{"compound": "BaHf3P4", "space_group": "#166", "method": "DFT-PBE", "atomic volume [Å^3/atom]": 21}
{"compound": "LiO3V", "space_group": "#161", "method": "HSE06, on the structure from r²SCAN", "high-frequency dielectric constant (HSE06)": 5.00}